Computed values

crystal & symmetry & case & theory & result \\
\hline
C24H16S2 & P21/c & under 1.5 GPa pressure & DD-r2SCANH & calculated minimum direct band gap 3.139 eV \\
MgAl2O4 spinel & Fd-3m & -1.5% biaxial strain in the (110) plane, other dimensions held & DFT-HSE06 & calculated minimum direct band gap 7.468 eV; hole conductivity effective mass (directional harmonic mean) 1.980 m_e; energy difference ΔE with respect to the unstrained lattice 7.100 meV atom⁻¹; avg. in-plane stress (+ = tension) -7.859 GPa \\